Relaxed structures from a DFT study of the reaction Si-C + CH3OH → Si-OCH3 + H-C of one molecule with one Si-C bond in organosilicate glass (SiCOH) with CH2 as a quarter of its bridges (modelled as Si32C16O48H32)

They can include metastable forms, forms that only their symmetry keeps from distorting, and reference structures, such as a clean host or a free molecule. Many lattices were held, and may come from another functional. Learned potentials proposed many of the starting structures, and made any amorphous part.

A cell of the film with the gas or its products, at a minimum along the reaction's path (17 C, 36 H, 49 O and 32 Si atoms), relaxed in r2SCAN+rVV10:
134
Lattice="12.08 0.0068 0.0927 0.0092 11.5785 -0.2185 0.0942 -0.2168 11.8765" pbc="T T T"
O 8.834 7.023 -0.016
O 11.426 1.246 0.066
O 8.568 0.495 0.181
H 10.288 3.813 0.327
O 2.422 1.928 0.397
C 6.662 5.322 0.438
H 1.267 9.464 0.401
Si 8.518 5.527 0.621
H 3.897 6.563 0.732
O 11.236 7.853 0.705
Si 3.275 0.704 1.041
Si 1.552 3.164 0.991
O 4.747 1.205 1.432
C 1.46 9.221 1.444
H 2.495 8.868 1.513
Si 8.3 0.917 1.736
Si 11.421 1.358 1.684
O 7.167 2.1 1.688
C 4.047 6.344 1.8
O 1.118 6.427 1.832
Si 0.288 7.845 1.804
O 0.347 2.595 1.907
O 2.45 4.104 1.91
H 6.921 10.544 1.924
Si 5.577 5.269 1.958
O 11.996 11.538 2.061
O 5.2 3.709 2.284
H 4.279 7.303 2.283
O 2.547 0.173 2.391
Si 5.687 2.169 2.365
H 9.631 2.781 2.448
Si 2.448 5.642 2.392
C 9.142 5.713 2.385
H 9.681 6.667 2.366
Si 1.277 10.769 2.409
C 9.808 1.699 2.462
C 7.661 11.079 2.54
H 9.898 4.957 2.635
H 8.472 10.363 2.737
O 6.403 5.865 3.25
H 9.897 1.416 3.52
H 10.693 8.773 3.461
C 11.591 8.148 3.569
Si 7.938 5.762 3.79
O 2.335 5.521 4.011
H 11.28 7.202 4.031
O 1.156 10.455 4.003
C 5.761 1.522 4.096
H 4.813 10.177 4.156
Si 6.804 -0.021 4.359
H 4.751 1.348 4.49
O 8.151 4.32 4.568
O 2.118 8.087 4.56
H 7.889 8.09 4.637
Si 0.737 8.995 4.602
H 6.205 9.194 4.558
H 6.187 2.334 4.701
C 5.732 10.162 4.766
C 8.189 7.12 5.05
Si 2.251 6.592 5.194
H 9.277 7.2 5.222
O 8.013 0.244 5.479
H 3.932 3.086 6.133
Si 8.469 4.043 6.125
O 0.936 6.357 6.12
O 3.564 6.452 6.099
H 0.619 1.663 6.272
H 5.161 4.362 6.337
H 0.896 3.405 6.422
O 10.069 3.891 6.38
C 0.172 9.116 6.354
H 11.232 9.524 6.493
Si 5.138 10.161 6.51
O 7.78 2.63 6.555
Si 8.416 1.136 6.758
Si 7.521 6.799 6.768
O 4.145 8.901 6.792
O 10.02 1.337 6.932
C 0.497 2.524 6.942
C 4.517 3.655 6.87
H 0.833 9.818 6.882
O 4.321 -0.039 7.022
O 7.802 5.202 7.01
O 5.926 6.979 6.963
Si 4.387 7.345 7.159
Si 0.292 7.45 7.158
H 6.182 2.752 7.347
Si 10.775 2.751 7.329
H 3.829 4.22 7.503
O 10.929 6.852 7.62
H 8.623 8.795 7.642
O 6.321 10.056 7.647
O 5.281 2.788 7.705
O 7.858 0.552 8.139
C 8.35 7.822 8.066
O 2.912 1.691 8.366
O 1.263 7.577 8.444
Si 3.944 0.472 8.533
Si 1.435 2.303 8.516
O 3.845 7.032 8.662
Si 6.853 11.155 8.742
Si 9.802 6.991 8.781
O 10.412 3.13 8.887
H 7.614 8.02 8.852
H 10.66 10.266 9.019
O 3.087 10.807 8.97
O 1.667 3.798 9.113
H 10 0.32 9.206
O 9.321 5.517 9.257
O 0.578 1.356 9.518
Si 2.468 7.319 9.481
C 5.449 0.602 9.613
H 5.796 1.638 9.685
C 10.43 11.133 9.652
Si 10.239 4.372 9.943
O 7.717 10.387 9.893
O 10.513 7.788 10.02
O 11.679 5.127 10.134
Si 1.135 4.724 10.316
O 2.077 6.047 10.42
O 2.671 8.637 10.401
Si 2.546 10.256 10.376
H 5.2 0.257 10.622
Si 11.956 0.27 10.578
O 0.99 10.676 10.587
Si 9.057 10.671 10.805
H 8.859 3.065 11.501
C 9.536 3.927 11.587
Si 10.082 7.897 11.583
O 3.434 10.871 11.601
O 1.112 3.85 11.658
H 6.543 4.207 11.719
H 6.443 5.956 11.693
O 9.451 9.388 11.744

A cell of the film with the gas or its products, at a minimum along the reaction's path (17 C, 36 H, 49 O and 32 Si atoms), relaxed in r2SCAN+rVV10:
134
Lattice="12.08 0.0068 0.0927 0.0092 11.5785 -0.2185 0.0942 -0.2168 11.8765" pbc="T T T"
O 8.927 7.051 0.029
O 8.638 0.369 0.129
H 1.451 9.415 0.228
O 2.407 1.955 0.285
H 10.487 4.008 0.313
C 6.753 5.312 0.328
H 3.891 6.41 0.496
O 11.427 7.71 0.473
Si 8.588 5.539 0.618
Si 1.593 3.239 0.848
Si 3.292 0.76 0.94
O 4.741 1.297 1.333
C 1.533 9.227 1.299
Si 11.439 1.456 1.47
H 2.567 8.904 1.481
O 7.209 2.021 1.599
C 4.088 6.316 1.575
Si 0.378 7.825 1.64
Si 8.341 0.835 1.674
O 0.319 2.728 1.712
O 1.201 6.417 1.741
O 2.501 4.087 1.85
Si 5.634 5.301 1.818
O 12.069 0.035 1.938
H 4.319 7.325 1.942
H 6.942 10.486 1.91
O 5.332 3.744 2.221
Si 1.281 10.807 2.207
O 2.581 0.193 2.287
Si 5.735 2.177 2.283
Si 2.532 5.643 2.281
C 9.855 1.652 2.361
H 9.61 2.717 2.439
C 9.122 5.598 2.418
H 9.741 6.503 2.471
C 7.672 11.037 2.527
H 9.804 4.773 2.658
H 8.469 10.317 2.76
O 6.385 6.017 3.094
H 10.671 8.768 3.159
C 11.568 8.157 3.338
H 10.035 1.303 3.388
Si 7.848 5.729 3.756
H 11.245 7.22 3.809
O 1.022 10.51 3.79
O 2.457 5.601 3.903
C 5.695 1.472 3.989
H 4.652 1.234 4.245
H 4.853 10.002 4.24
Si 6.76 -0.041 4.324
O 2.052 8.177 4.402
Si 0.642 9.045 4.402
O 7.775 4.284 4.559
H 8.063 8.038 4.613
H 6.003 2.255 4.692
H 6.321 9.189 4.734
C 5.771 10.133 4.837
Si 2.232 6.692 5.048
C 8.208 7.035 5.032
H 9.286 6.961 5.26
O 7.91 0.271 5.482
H 0.337 2.419 5.897
O 0.88 6.412 5.915
O 3.508 6.635 6.01
Si 8.005 4.043 6.145
C 12.082 9.145 6.226
H 11.032 9.463 6.215
O 9.601 4.056 6.447
H 0.336 4.077 6.507
O 7.427 2.601 6.6
Si 5.13 10.284 6.57
Si 7.386 6.835 6.694
O 5.859 7.36 6.742
H 0.573 9.897 6.686
Si 8.2 1.173 6.782
C 0.116 3.036 6.776
O 3.979 9.138 6.798
O 4.46 0.189 6.903
O 9.799 1.471 6.867
O 7.292 5.221 6.986
Si 0.219 7.492 6.963
Si 4.309 7.565 7.044
Si 10.436 2.923 7.276
H 4.801 3.401 7.372
O 2.382 1.644 7.458
O 10.908 6.829 7.511
H 8.527 8.756 7.593
O 6.157 10.108 7.841
C 8.292 7.763 7.995
Si 3.646 0.892 8.113
Si 1.212 2.526 8.148
O 7.753 0.523 8.18
O 1.255 7.692 8.19
C 4.932 3.288 8.454
O 3.844 7.141 8.543
H 5.992 3.403 8.691
Si 9.774 6.967 8.671
H 7.595 7.928 8.825
O 4.51 1.997 8.908
O 10.172 3.103 8.884
O 1.805 3.854 8.912
H 10.793 10.334 8.898
Si 6.975 11.032 8.917
O 3.216 11.275 8.906
H 4.348 4.056 8.966
H 9.959 0.308 9.109
O 9.295 5.517 9.215
O 0.508 1.58 9.267
Si 2.429 7.48 9.274
C 10.523 11.189 9.531
O 8.051 10.114 9.749
Si 10.22 4.372 9.903
O 11.721 5.032 9.911
O 10.498 7.758 9.9
Si 1.209 4.781 10.109
O 2.644 8.883 10.064
O 2.017 6.202 10.202
Si 2.605 10.506 10.188
Si 11.981 0.479 10.375
H 5.098 0.662 10.36
O 1.067 10.951 10.399
C 6.087 0.269 10.519
Si 9.262 10.595 10.745
H 6.715 1.111 10.833
H 6.072 11.144 11.135
O 1.302 3.976 11.493
H 6.552 5.916 11.536
Si 10.203 7.85 11.494
O 3.461 10.923 11.504
H 9.081 3.066 11.618
C 9.671 3.993 11.609
H 6.676 4.165 11.646
O 11.5 1.245 11.722
O 9.738 9.383 11.733

A cell of the film after the reaction (17 C, 36 H, 49 O and 32 Si atoms), relaxed in r2SCAN+rVV10:
134
Lattice="12.08 0.0068 0.0927 0.0092 11.5785 -0.2185 0.0942 -0.2168 11.8765" pbc="T T T"
O 9.569 9.594 -0.103
O 8.892 7.034 0.071
O 8.601 0.381 0.165
H 1.407 9.424 0.241
O 2.396 1.964 0.286
H 10.432 3.963 0.332
C 6.718 5.292 0.4
O 11.379 7.725 0.533
H 3.891 6.45 0.599
Si 8.557 5.522 0.665
Si 1.566 3.225 0.885
Si 3.278 0.768 0.955
C 1.521 9.216 1.306
O 4.715 1.322 1.368
Si 11.429 1.417 1.523
H 2.558 8.888 1.455
Si 8.318 0.829 1.718
O 7.185 2.015 1.671
C 4.07 6.315 1.677
Si 0.364 7.822 1.674
O 0.321 2.681 1.768
O 1.182 6.409 1.764
O 2.491 4.077 1.868
Si 5.614 5.291 1.904
H 6.935 10.466 1.946
O 12.041 -0.004 2.013
H 4.296 7.309 2.085
Si 1.283 10.785 2.239
O 2.559 0.196 2.293
O 5.317 3.736 2.322
Si 2.498 5.624 2.329
C 9.839 1.642 2.395
Si 5.709 2.164 2.353
H 9.603 2.71 2.445
C 9.114 5.583 2.459
H 9.735 6.487 2.505
C 7.662 11.019 2.565
H 9.797 4.757 2.693
H 8.465 10.302 2.789
O 6.385 6.017 3.161
H 10.696 8.78 3.225
H 10.006 1.316 3.432
C 11.585 8.153 3.389
Si 7.851 5.715 3.808
O 1.079 10.474 3.827
O 2.374 5.544 3.947
H 11.251 7.216 3.853
C 5.647 1.409 4.04
H 4.928 9.854 4.23
Si 6.758 11.496 4.151
H 4.606 1.131 4.256
O 2.071 8.124 4.465
Si 0.678 9.019 4.451
O 7.771 4.267 4.604
H 8.113 8.017 4.672
H 5.905 2.176 4.781
H 6.42 9.141 4.802
C 5.806 10.045 4.871
Si 2.208 6.63 5.105
C 8.227 7.009 5.089
H 9.299 6.909 5.331
O 7.896 0.261 5.519
H 0.367 2.34 5.981
O 0.854 6.39 5.98
O 3.493 6.511 6.053
Si 8.018 4.023 6.186
C 12.11 9.141 6.271
H 11.066 9.481 6.252
H 0.364 4.026 6.51
O 9.621 4.034 6.461
Si 5.054 10.195 6.559
O 4.197 0 6.739
O 7.433 2.59 6.652
Si 7.391 6.809 6.744
H 0.613 9.881 6.733
Si 8.2 1.16 6.819
C 0.134 3 6.825
O 5.847 7.28 6.792
O 3.956 9.009 6.822
O 9.802 1.457 6.904
O 7.331 5.199 7.047
Si 0.207 7.488 7.017
Si 4.293 7.448 7.087
Si 10.446 2.909 7.307
O 2.465 1.769 7.607
O 10.88 6.854 7.56
H 8.494 8.768 7.63
O 6.035 10.194 7.883
Si 3.695 0.836 8.02
C 8.263 7.777 8.039
O 7.78 0.49 8.213
Si 1.207 2.552 8.237
O 1.239 7.673 8.25
O 4.948 1.769 8.419
H 4.332 3.755 8.496
O 3.816 7.049 8.59
Si 9.745 6.983 8.72
O 10.179 3.121 8.912
H 7.56 7.941 8.865
H 10.755 10.309 8.948
Si 6.915 11.077 8.949
O 3.244 11.321 8.928
C 4.988 3.057 9.026
H 6.019 3.415 8.965
O 1.749 3.899 8.998
H 9.942 0.29 9.145
O 9.26 5.528 9.249
O 0.491 1.569 9.314
Si 2.422 7.467 9.324
C 10.492 11.169 9.577
O 7.97 10.137 9.797
Si 10.185 4.385 9.938
O 11.669 5.078 9.99
O 10.464 7.767 9.955
H 4.681 3.004 10.079
O 2.689 8.893 10.058
Si 1.154 4.821 10.196
Si 2.624 10.516 10.185
O 1.976 6.233 10.301
Si 11.968 0.45 10.409
H 5.051 0.706 10.398
O 1.073 10.926 10.388
C 6.065 0.371 10.551
H 6.676 1.248 10.793
Si 9.203 10.595 10.78
H 6.096 11.302 11.21
Si 10.156 7.851 11.546
O 3.461 10.936 11.515
H 9.016 3.056 11.622
O 1.227 3.98 11.56
C 9.62 3.974 11.633
H 6.507 5.89 11.604
H 6.64 4.14 11.727
O 11.508 1.196 11.775

A cell of the film with the gas or its products, at a minimum along the reaction's path (17 C, 36 H, 49 O and 32 Si atoms), relaxed in r2SCAN+rVV10:
134
Lattice="11.8382 0.1619 0.2626 0.1612 11.999 0.07 0.2624 0.0721 12.0268" pbc="T T T"
H 2.57 5.576 0.152
O 1.377 7.227 0.329
O 8.237 4.073 0.395
H 1.527 8.183 0.441
C 2.634 6.59 0.553
H 9.794 10.077 0.697
H 1.299 0.944 0.826
O 4.881 1.485 0.756
O 8.405 6.625 0.863
O 2.289 9.805 0.945
H 7.39 11.429 0.993
H 4.222 3.938 1.298
Si 8.509 8.125 1.506
Si 5.818 9.639 1.466
Si 8.159 5.185 1.575
H 2.867 6.527 1.625
H 7.4 2.454 1.653
C 6.633 11.28 1.775
O 6.981 8.576 1.862
H 1.142 4.947 2.022
Si 5.663 0.902 2.076
O 6.704 5.1 2.275
C 4.191 4.099 2.382
H 10.404 4.892 2.406
O 4.501 9.425 2.4
C 6.799 2.261 2.547
H 4.091 5.188 2.526
Si 2.905 9.729 2.456
H 1.592 7.731 2.6
H 0.337 3.512 2.675
H 7.211 11.064 2.691
O 2.395 1.807 2.785
C 1.092 4.277 2.889
C 9.43 4.998 2.903
H 10.503 8.393 2.889
Si 5.924 3.849 3.041
C 9.471 8.081 3.112
O 2.627 11.186 3.093
Si 2.699 3.381 3.175
H 7.487 1.964 3.343
C 1.897 8.49 3.328
O 4.66 0.643 3.355
H 9.277 4.078 3.484
Si 3.055 0.561 3.615
H 0.971 9.02 3.595
H 9.059 8.848 3.783
Si 9.668 6.468 4.04
Si 0.657 5.225 4.402
O 11.23 6.397 4.533
O 3.064 3.392 4.776
O 1.955 6.117 4.791
C 6.121 4.115 4.887
Si 2.434 7.656 4.863
H 6.943 0.781 5.037
H 7.103 4.613 4.958
O 4.045 7.636 5.113
H 5.384 4.871 5.202
C 2.628 0.701 5.391
O 8.723 6.405 5.386
H 1.538 0.585 5.471
H 8.292 1.802 5.56
O 0.357 4.172 5.611
H 8.989 10.725 5.798
C 7.324 1.384 5.873
Si 3.147 2.345 6.022
O 6.487 7.581 6.044
H 3.239 11.882 6.026
O 1.771 8.449 6.099
Si 6.174 2.801 6.206
Si 4.965 7.983 6.39
O 4.67 2.271 6.561
Si 7.89 7.022 6.633
O 4.83 9.555 6.734
H 10.027 11.663 6.85
C 9.137 11.01 6.852
Si 0.973 4.051 7.099
Si 7.597 0.178 7.249
O 2.175 2.966 7.17
O 11.146 9.035 7.191
O 8.67 8.246 7.33
Si 0.869 8.912 7.333
O 6.779 3.445 7.58
O 1.524 5.502 7.574
O 6.319 11.468 7.572
O 4.459 7.183 7.698
Si 9.666 9.462 7.715
O 1.261 10.454 7.675
O 7.592 5.925 7.788
Si 5.071 10.564 7.979
O 3.714 11.409 8.221
O 11.633 3.761 8.371
Si 6.86 4.7 8.567
O 1.159 7.907 8.576
O 8.015 0.884 8.665
Si 2.199 11.175 8.796
O 5.347 5.102 9.012
Si 1.485 6.356 8.964
O 1.477 0.653 9.116
Si 4.511 6.476 9.147
O 9.778 9.637 9.338
H 3.863 2.33 9.437
O 5.379 9.786 9.352
O 2.982 6.242 9.619
O 7.668 4.301 9.902
Si 11.594 4.039 9.979
H 11.088 6.398 10.086
Si 7.602 0.706 10.215
H 2.831 9.223 10.152
C 11.997 5.816 10.308
O 5.285 7.38 10.251
C 2.172 10.09 10.271
O 6 0.691 10.405
Si 1.766 1.591 10.449
O 0.834 2.916 10.44
O 7.572 8.758 10.359
H 1.152 9.694 10.367
C 3.54 2.164 10.475
O 10.133 3.613 10.478
Si 5.965 8.825 10.498
Si 8.837 9.741 10.665
O 8.35 11.292 10.838
Si 8.612 3.515 10.949
H 3.574 3.145 10.968
O 8.207 1.944 11.064
H 0.391 5.839 11.101
Si 4.692 1.006 11.319
O 4.114 11.586 11.681
Si 2.592 11.007 11.787
H 0.284 0.254 11.871
C 1.354 0.499 11.907
H 10.548 8.626 12.002
O 5.614 9.361 11.971
H 3.716 7.184 12.078
C 9.665 9.24 12.245

A cell of the film with the gas or its products, at a minimum along the reaction's path (17 C, 36 H, 49 O and 32 Si atoms), relaxed in r2SCAN+rVV10:
134
Lattice="11.8382 0.1619 0.2626 0.1612 11.999 0.07 0.2624 0.0721 12.0268" pbc="T T T"
O 8.439 4.025 0.382
H 0.584 7.078 0.367
H 9.855 10.054 0.748
O 4.943 1.406 0.801
H 1.226 1.112 0.863
O 8.466 6.604 0.879
O 2.176 10.022 1.079
H 7.569 11.497 1.113
H 4.238 3.826 1.36
Si 8.548 8.106 1.528
Si 5.936 9.704 1.488
Si 8.269 5.141 1.563
H 7.46 2.407 1.706
O 7.017 8.553 1.886
C 6.788 11.3 1.857
Si 5.726 0.874 2.138
O 6.8 5.037 2.228
H 1.288 5.077 2.243
C 4.246 4.084 2.426
H 10.512 4.907 2.419
H 2.768 7.453 2.429
O 4.575 9.613 2.354
H 4.144 5.183 2.471
Si 2.964 9.804 2.481
C 6.847 2.243 2.598
H 7.325 11.075 2.795
H 0.413 3.683 2.873
C 9.534 5 2.913
H 10.513 8.466 2.94
O 2.443 1.83 2.975
H 1.242 8.175 2.958
Si 5.997 3.842 3.054
C 1.219 4.393 3.099
C 9.5 8.086 3.137
C 2.33 8.204 3.102
Si 2.781 3.414 3.319
O 4.707 0.61 3.404
H 7.521 1.948 3.407
O 2.669 11.136 3.372
H 9.4 4.078 3.496
Si 3.119 0.564 3.783
H 9.031 8.816 3.811
Si 9.747 6.479 4.053
Si 0.742 5.353 4.607
O 11.304 6.469 4.559
Si 2.598 7.756 4.846
O 3.175 3.503 4.908
C 6.226 4.121 4.891
H 7.225 4.587 4.948
H 6.874 0.7 5.149
O 1.948 6.299 5.14
H 5.522 4.9 5.224
O 4.169 7.629 5.266
O 8.81 6.392 5.399
H 8.277 1.703 5.536
C 2.764 0.818 5.575
H 1.683 0.652 5.685
O 1.825 8.914 5.686
O 0.381 4.348 5.834
C 7.32 1.329 5.932
H 9.245 10.868 5.897
O 6.706 7.758 6.079
Si 3.229 2.5 6.188
Si 6.274 2.838 6.249
H 3.408 12.035 6.235
Si 5.159 8.029 6.473
O 4.757 2.46 6.744
Si 8.077 7.094 6.664
O 4.83 9.572 6.829
C 9.323 11.093 6.973
Si 1.167 9.141 7.139
H 10.174 11.793 7.054
Si 7.683 0.17 7.34
O 2.243 3.172 7.311
Si 0.918 4.117 7.342
O 8.955 8.28 7.308
O 11.405 9.117 7.338
O 7.051 3.512 7.514
O 1.47 10.663 7.616
O 6.469 11.344 7.67
O 7.798 6.006 7.842
O 4.901 7.14 7.786
Si 9.888 9.517 7.784
O 1.22 5.527 8.095
O 1.885 8.045 8.106
Si 5.147 10.552 8.085
O 11.538 3.599 8.431
O 3.863 11.484 8.386
Si 7.171 4.693 8.578
O 7.994 0.924 8.765
Si 2.298 11.322 8.857
Si 1.879 6.692 8.994
O 1.607 0.823 9.149
O 5.694 5.048 9.152
Si 4.86 6.419 9.219
O 5.398 9.676 9.401
O 9.913 9.664 9.41
O 3.309 6.13 9.497
H 3.947 2.518 9.588
O 8.04 4.19 9.84
H 11.135 6.269 9.827
Si 11.345 3.793 10.043
Si 7.506 0.639 10.28
O 7.68 8.741 10.333
H 2.739 9.359 10.251
H 1.044 9.838 10.309
C 2.072 10.225 10.316
O 5.902 0.523 10.395
O 0.915 3.135 10.437
O 1.13 7.122 10.368
O 5.459 7.321 10.425
Si 1.817 1.769 10.499
C 10.796 5.496 10.507
H 9.707 5.554 10.5
C 3.605 2.278 10.604
O 10.17 2.805 10.581
Si 6.082 8.807 10.558
Si 8.918 9.738 10.695
O 8.358 11.265 10.87
Si 8.684 3.278 11.017
O 7.891 1.887 11.241
H 3.674 3.208 11.183
Si 4.677 0.987 11.369
H 11.117 5.773 11.514
C 1.574 6.761 11.673
O 4.004 11.629 11.718
H 1.651 5.672 11.782
C 1.291 0.686 11.93
H 2.551 7.21 11.886
Si 2.457 11.132 11.856
H 10.59 8.612 12.021
O 5.767 9.473 11.979
H 12.048 0.668 12.115
C 9.715 9.23 12.283

A cell of the film after the reaction (17 C, 36 H, 49 O and 32 Si atoms), relaxed in r2SCAN+rVV10:
134
Lattice="11.8382 0.1619 0.2626 0.1612 11.999 0.07 0.2624 0.0721 12.0268" pbc="T T T"
C 9.45 9.158 0.261
O 8.452 4.023 0.384
H 0.54 7.034 0.368
O 4.945 1.406 0.804
H 9.846 10.057 0.754
H 1.225 1.116 0.864
O 8.474 6.602 0.881
O 2.176 10.028 1.08
H 7.568 11.493 1.117
H 4.244 3.826 1.358
Si 8.547 8.104 1.53
Si 5.935 9.7 1.487
Si 8.277 5.139 1.565
H 7.465 2.403 1.706
O 7.014 8.548 1.886
C 6.786 11.296 1.86
Si 5.728 0.872 2.14
O 6.806 5.033 2.226
H 1.297 5.083 2.24
C 4.252 4.084 2.424
H 10.518 4.905 2.427
H 2.744 7.457 2.427
O 4.572 9.609 2.351
H 4.152 5.183 2.47
Si 2.963 9.807 2.481
C 6.851 2.24 2.598
H 7.321 11.069 2.798
H 0.42 3.69 2.87
C 9.538 4.998 2.918
H 10.51 8.466 2.944
O 2.446 1.833 2.974
H 1.231 8.193 2.974
Si 6.002 3.84 3.053
C 1.226 4.399 3.096
C 9.498 8.084 3.142
C 2.322 8.211 3.106
Si 2.787 3.416 3.318
O 4.709 0.613 3.408
H 7.526 1.945 3.408
O 2.672 11.139 3.373
H 9.402 4.076 3.501
Si 3.121 0.567 3.783
H 9.027 8.814 3.816
Si 9.749 6.478 4.058
Si 0.748 5.356 4.606
O 11.307 6.47 4.562
Si 2.602 7.76 4.846
O 3.182 3.505 4.905
C 6.232 4.12 4.89
H 7.231 4.586 4.947
H 6.89 0.7 5.149
O 1.954 6.303 5.14
H 5.527 4.899 5.223
O 4.177 7.635 5.258
O 8.813 6.389 5.405
H 8.29 1.705 5.545
C 2.76 0.822 5.574
H 1.677 0.664 5.68
O 1.834 8.914 5.695
O 0.393 4.347 5.829
C 7.331 1.33 5.935
H 9.242 10.863 5.899
O 6.708 7.755 6.088
Si 3.236 2.501 6.186
Si 6.28 2.836 6.247
H 3.396 12.036 6.236
Si 5.16 8.029 6.473
O 4.764 2.455 6.739
Si 8.08 7.09 6.671
O 4.835 9.573 6.828
C 9.324 11.09 6.974
Si 1.169 9.142 7.144
H 10.176 11.788 7.052
Si 7.688 0.17 7.343
O 2.256 3.178 7.311
Si 0.927 4.117 7.338
O 8.96 8.275 7.314
O 11.406 9.118 7.338
O 7.051 3.511 7.516
O 1.469 10.665 7.62
O 6.471 11.347 7.67
O 7.799 6.004 7.85
O 4.887 7.14 7.783
Si 9.89 9.515 7.787
O 1.22 5.526 8.095
O 1.878 8.047 8.117
Si 5.15 10.554 8.084
O 11.548 3.59 8.42
O 3.864 11.485 8.385
Si 7.165 4.691 8.581
O 8 0.922 8.769
Si 2.3 11.325 8.858
Si 1.872 6.692 9.001
O 1.611 0.827 9.15
O 5.685 5.048 9.146
Si 4.854 6.42 9.218
O 5.402 9.678 9.4
O 9.914 9.666 9.413
O 3.303 6.134 9.506
H 3.948 2.527 9.593
O 8.023 4.185 9.85
H 11.109 6.26 9.767
Si 11.345 3.793 10.03
Si 7.509 0.638 10.283
O 7.682 8.737 10.334
H 2.741 9.363 10.254
H 1.046 9.841 10.312
C 2.073 10.229 10.318
O 5.903 0.532 10.395
O 0.913 3.139 10.433
O 1.119 7.116 10.375
O 5.461 7.321 10.42
Si 1.817 1.774 10.5
H 9.696 5.546 10.467
C 10.785 5.5 10.469
C 3.605 2.284 10.609
O 10.169 2.807 10.568
Si 6.083 8.807 10.556
Si 8.917 9.736 10.697
O 8.353 11.261 10.873
Si 8.685 3.276 11.018
O 7.9 1.882 11.248
H 3.673 3.213 11.189
Si 4.678 0.992 11.371
H 11.106 5.801 11.467
C 1.547 6.739 11.68
O 4.006 11.633 11.717
H 1.635 5.649 11.774
C 1.292 0.691 11.931
H 2.514 7.199 11.916
Si 2.459 11.137 11.857
H 10.591 8.617 12.027
O 5.768 9.473 11.977
H 12.05 0.67 12.115

A cell of the film after the gas was taken out (16 C, 32 H, 48 O and 32 Si atoms), relaxed in r2SCAN+rVV10:
128
Lattice="11.8382 0.1619 0.2626 0.1612 11.999 0.07 0.2624 0.0721 12.0268" pbc="T T T"
O 8.058 4.093 0.407
H 9.858 10.042 0.671
H 1.4 0.977 0.825
O 4.792 1.463 0.755
O 8.334 6.638 0.87
O 2.39 9.853 0.919
H 7.425 11.561 0.977
H 4.111 3.895 1.332
Si 8.529 8.138 1.498
Si 5.898 9.724 1.489
Si 8.048 5.207 1.592
H 7.281 2.513 1.676
C 6.69 11.371 1.769
O 7.043 8.655 1.912
Si 5.6 0.921 2.078
H 1.097 4.896 2.089
O 6.607 5.15 2.325
C 4.076 4.094 2.411
H 10.309 4.859 2.377
H 2.484 7.394 2.42
O 4.589 9.538 2.426
Si 2.972 9.701 2.419
H 3.91 5.181 2.513
C 6.683 2.313 2.572
H 7.286 11.19 2.68
O 2.324 1.736 2.836
H 0.243 3.494 2.753
H 10.569 8.308 2.835
C 9.347 4.991 2.892
C 1.026 4.233 2.961
H 1.098 8.318 2.986
Si 5.816 3.894 3.078
C 9.524 8.062 3.076
C 2.186 8.205 3.102
Si 2.62 3.314 3.225
O 2.559 11.066 3.191
O 4.592 0.572 3.329
H 7.38 2.01 3.359
H 9.183 4.077 3.479
Si 2.996 0.474 3.644
H 9.174 8.866 3.739
Si 9.629 6.457 4.027
Si 0.608 5.202 4.47
O 11.173 6.352 4.559
O 2.992 3.327 4.823
Si 2.458 7.618 4.81
C 6.019 4.127 4.93
O 1.887 6.107 4.878
H 6.863 0.783 5.042
H 6.995 4.637 5.001
O 4.034 7.565 5.213
H 5.277 4.867 5.272
O 8.654 6.431 5.348
C 2.612 0.621 5.426
H 1.529 0.467 5.528
H 8.217 1.803 5.55
O 0.303 4.172 5.696
H 8.867 10.646 5.781
C 7.256 1.379 5.878
O 1.692 8.587 5.855
H 3.255 11.807 6.042
Si 3.087 2.271 6.062
O 6.496 7.698 6.083
Si 6.104 2.794 6.234
Si 4.958 8.001 6.456
O 4.61 2.247 6.609
Si 7.876 7.047 6.629
H 9.969 11.627 6.719
O 4.728 9.568 6.781
C 9.083 10.976 6.809
Si 7.567 0.162 7.241
O 2.079 2.853 7.202
Si 0.955 4.016 7.164
Si 0.908 8.957 7.208
O 11.164 9.07 7.174
O 8.73 8.2 7.358
O 6.715 3.436 7.606
O 1.646 5.41 7.63
O 1.301 10.482 7.615
O 6.301 11.442 7.603
O 7.542 5.92 7.741
Si 9.679 9.464 7.703
O 4.542 7.189 7.785
Si 5.03 10.574 8.019
O 3.704 11.458 8.278
O 1.302 7.898 8.381
O 11.598 3.843 8.468
O 8.034 0.876 8.637
Si 6.862 4.702 8.57
Si 2.168 11.202 8.794
Si 1.579 6.386 8.928
O 1.435 0.677 9.125
O 5.385 5.114 9.119
Si 4.57 6.503 9.244
O 9.809 9.671 9.321
H 3.878 2.279 9.355
O 5.334 9.774 9.379
O 3.025 6.308 9.69
O 7.771 4.313 9.839
Si 11.641 4.141 10.072
H 11.174 6.506 10.147
H 2.731 9.219 10.13
Si 7.671 0.745 10.204
C 12.094 5.93 10.335
O 7.588 8.817 10.312
C 2.102 10.107 10.258
O 6.077 0.774 10.438
Si 1.787 1.624 10.442
C 3.569 2.182 10.405
O 5.331 7.398 10.358
H 1.068 9.756 10.378
O 0.877 2.974 10.472
Si 5.987 8.864 10.53
Si 8.863 9.774 10.646
O 10.201 3.818 10.696
H 3.631 3.187 10.841
O 8.406 11.331 10.84
O 8.345 1.979 11.007
Si 8.644 3.575 10.973
H 0.535 5.948 11.118
Si 4.704 1.025 11.273
O 4.136 11.584 11.517
Si 2.618 11.02 11.751
H 0.341 0.306 11.921
C 1.415 0.538 11.912
H 10.543 8.589 11.943
O 5.706 9.441 11.997
C 9.686 9.226 12.215
